DFT (r2SCAN) gives a missing N atom in AlN (net spin 1 μB at charge 0 and 0 μB at charge -1) (remark: the spin is unsure; a lower electronic state was found; such values missed their lab check) an emission linewidth at 0 K for hole capture by the -1 charge state of 0.55 eV.